1. Ca4YIn5 (P4/mmm, tetragonal): SevenNet-l3i5 (machine-learned potential) (remark: without LO-TO splitting) top optical phonon 144 cm-1
2. Nb2CoNi3 (P6_3/mmc, hexagonal): SevenNet-l3i5 (machine-learned potential) (remark: without LO-TO splitting) top optical phonon 367 cm-1
3. CrIr2 (Cmcm, orthorhombic): PET-OMat-S (machine-learned potential) (remark: without LO-TO splitting) top optical phonon 277 cm-1
4. FePt2Au (P4/mmm, tetragonal): PET-OMat-S (machine-learned potential) (remark: without LO-TO splitting) top optical phonon 244 cm-1
5. V5Mn6Si (Cmmm, orthorhombic): DFT (PBEsol) (remark: without LO-TO splitting) top optical phonon 389 cm-1
6. Hf2Ti2N3 (C2/m, monoclinic): SevenNet-0 (machine-learned potential) (remark: without LO-TO splitting) top optical phonon 555 cm-1
7. ZnSiO3 (Pnc2, orthorhombic): SevenNet-l3i5+D3(BJ) (machine-learned potential) (remark: without LO-TO splitting) top optical phonon 790 cm-1
8. BaMgAu2Ga (I-4m2, tetragonal): PET-MAD-S 1.6 (machine-learned potential) (remark: doubtful: it relaxed to a cell whose proportions differ from the given one's by over 8%; without LO-TO splitting) top optical phonon 238 cm-1